Calculated properties

Q: What does r2SCAN+U give for triclinic Ca$_{3}$Co$_{16}$GaO$_{32}$ (P1)?
A: The cell volume per atom is 11.2 Å^3/atom.

Q: What does r2SCAN meta-GGA give for tetragonal Ba$_{2}$GdO$_{4}$ (I4/mmm)?
A: The ρ$_{calc}$ is 6.35 g/cm³, the energy above the lowest-energy combination of other phases is 86 meV/atom, the crystal binding energy relative to isolated atoms is 5.67 eV/atom and the electronic density of states at the Fermi level N(E$_{F}$) is 0.65 per eV per atom.

Task: estimate the r2SCAN+rVV10 result for rhombohedral tristrontium aluminate(01-12) surface (R-3).
Answer: γ$_{surf}$ 1.32 J m⁻²

Task: estimate the r2SCAN meta-GGA result for monoclinic Cu$_{2}$IrO$_{5}$ (C2/c).
Answer: ΔE$_{f}$ -0.69 eV/atom